Computed values

monoclinic PdIrSi$_2$ (P2$_1$/m) by r2SCAN+SOC -> density of electronic states g(E) within roughly 0.2 eV on either side of the Fermi level 0.210 states/eV per atom
InFeZr$_2$, (110) film, ca. 9 Å thick, in the ordered crystal's own setting by BEEF-vdW -> density of electronic states g(E) within roughly 0.2 eV on either side of the Fermi level 0.798 states/eV per atom, spin polarisation near the Fermi level 4.93 %, largest local spin magnetic moment μ$_{spin}$ 0.747 μ_B